Calculated properties

Crystal & System & Method & Remark & a$_{iso}$(²⁷Al) [MHz] & ²⁷Al anisotropic hyperfine constant b (A∥ = a + 2b) [MHz] \\
\hline
α-aluminum oxide & Si dopant on an Al site adjacent to a Zr dopant on an Al site (Si$_{Al}$–Zr$_{Al}$), charge +1, spin 1/2, about C1 symmetry, nucleus: Al with 6 O at 1.84 to 1.98 Å, 3.66 Å from the atom with the most spin & DFT-HSE06 & this charge is never the stable one; the isotropic part lacks core polarization & 10.8 & 0.74 \\
aluminum nitride (AlN) & B dopant on an Al site adjacent to a Mg dopant on an Al site (B$_{Al}$–Mg$_{Al}$), charge 0, spin 1/2, about Cs symmetry, nucleus: Al with 4 N at 1.84 to 1.89 Å, 1.89 Å from the atom with the most spin, mean of 2 alike & r2SCAN on HSE06 geometries & the isotropic part lacks core polarization & -28.0 & 0.88 \\